{"formula": "tetragonal BaCeTi2O5", "sg": "#123", "xc": "r2SCAN+U", "electrons per atom (filled shells, Ti 3d)": 2.2, "band centre from the Fermi level (filled shells, Ti 3d) [eV]": -4.15, "electrons per atom (filled shells, O 2p)": 5.0, "band centre from the Fermi level (filled shells, O 2p) [eV]": -5.71}